Calculated properties

Task: estimate the rVV10 result for Tl2H2I3Br [No. 42].
Answer: mixing energy relative to TlHBr2 and TlHI2 in the I4/mcm structure 3.553 meV per atom